Simulation summary

Q: What does r2SCAN meta-GGA give for tetragonal TbPd₅In₂ (No. 139) (remark: 4f moments left out)?
A: The net magnetic moment is 0.00 μB/atom.

Task: estimate the r2SCAN meta-GGA result for orthorhombic BaY₂NiO₅ (No. 71).
Answer: largest atomic moment 1.54 μB, magnetisation 0.00 T and lead of parallel spins over the best other order -87 meV per magnetic atom

Q: What does HSE06 hybrid DFT give for monoclinic Cu₃Ni₄HfV₁₆O₄₈ (No. 5)?
A: The density is 3.72 g/cm³ and the energy above competing phases is 29 meV/atom.

Q: What does r2SCAN meta-GGA give for hexagonal CuNbS₂ (No. 194)?
A: The net magnetic moment is 0.00 μB/atom.